{"compound": "H loss from SiHBr2* to give SiBr2* and H* on the Si-terminated (210) facet of HfSi (axis convention b < c < a)", "method": "optB88-vdW//rev-vdW-DF2", "remark": "the same calculation in rev-vdW-DF2 missed its lab check", "forward activation barrier from the adsorbed reactant [eV]": 0.97}
{"compound": "Bi-doped In2O3 (Ia-3, 6.25% of In sites substituted, 1.9×10²¹ cm⁻³)", "system": "periodically repeated neutral dopants, site with 6 O neighbors and point symmetry -3, r2SCAN lattice constants of the pristine host, no SOC", "method": "DFT (r2SCAN)", "remark": "not checked against measurements; another form is close in energy, and other methods may prefer it", "theoretical centre of gravity of the impurity band in the band gap above the top of the valence band [eV]": 0.99, "theoretical lower edge of the in-gap impurity band relative to the VBM [eV]": 0.51, "theoretical in-gap impurity band maximum above the valence band edge [eV]": 1.09, "fractional occupation of the impurity band in the band gap [%]": 100, "degree of localisation on Bi of the impurity band in the gap [%]": 24, "proportion of the impurity-induced gap states on the bismuth atom's nearest neighbours [%]": 60}
{"compound": "Si(100)-(2×1), with one H on each dimer atom", "system": "reaction Si-H* + SiMe3(NHSiMe3) → Si-NHSiMe3* + SiHMe3 (ligand's swap with surface hydrogen), 1.18 nm² cell", "method": "r²SCAN+rVV10", "remark": "its k-points omit Γ, so the gap may be too wide", "pre-reaction HOMO level of the slab relative to E_vac [eV]": -5.25, "slab LUMO energy relative to vacuum before the reaction step [eV]": -3.56, "highest occupied level of the slab relative to the vacuum level after the reaction and removal of any gaseous product [eV]": -4.84}
{"compound": "InP", "space_group": "F-43m", "system": "Fe_In substitutional defect at a 90° Shockley partial with P core, Burgers vector 1/6⟨112⟩, line along ⟨110⟩, glide plane (111), core structure: glide set, with the double-period reconstruction, one defect per 16.7 Å of line", "method": "dielectric-dependent r²SCAN hybrid on r²SCAN geometries", "remark": "the same calculation in r2SCAN missed its lab check in Si; includes the potential of a charged line, which depends on the cell", "Eb to the dislocation (q = -1, Eb > 0 attractive) [eV]": 0.55}
{"compound": "otherwise clean Si0.5Ge0.5(001)-2x1", "system": "reaction Cl* + H* → HCl(g) (recombinative desorption) at the two atoms of one dimer (Si-Cl and Si-H), 2.46 nm² simulation cell", "method": "HSE06-D3(BJ)//r²SCAN+rVV10", "remark": "not checked against measurements; one random arrangement of the alloy", "reaction energy ΔEr to the isolated products [eV]": 2.77}
{"compound": "the aqueous cleavage of the Si-C bond of SiF3-C6H5 (a cluster model of a low-k film, as made or after a plasma) by OH⁻", "system": "3 further explicit waters, etchant at 1 mol/L, associative path", "method": "ωB97M-V/SMD//B3LYP-D4", "remark": "this method missed its lab check", "ΔG‡ at 25 °C (maximum rise in G from the reactants or any prior minimum) [kJ mol⁻¹]": 131.9, "per-bond log10 TST rate (rate in s⁻¹) for 1 M etchant at T = 25 °C": -10.3, "decimal logarithm of the second-order Eyring rate coefficient per bond in dm³ mol⁻¹ s⁻¹ at 25 °C and infinite dilution": 1.3}
{"compound": "amorphous In-Zn mixed oxide with a molar In-to-Zn ratio of 5:1", "system": "In atom (bonded to 6 O at 2.07 to 2.29 Å), pristine, quenched model 6", "method": "r²SCAN with semicore states", "remark": "such values missed their lab check, which had only other elements; a learned potential made the glass; the sign means little, as η is near 1", "C_Q(¹¹⁵In) [MHz]": 277}
{"compound": "monoclinic ZrO2", "space_group": "P2_1/c", "system": "Sn on the Zr site (Sn_Zr), charge -1, spin 1/2, about C1 symmetry, nucleus: O with 3 Zr at 2.11 to 2.23 Å and 1 Sn at 2.37 Å, 2.37 Å from the atom with the most spin", "method": "r²SCAN on HSE06 geometries", "remark": "this charge is never the stable one", "¹⁷O NQCC [MHz]": -1.68, "Voronoi spin population of the atom [electrons]": 0.047}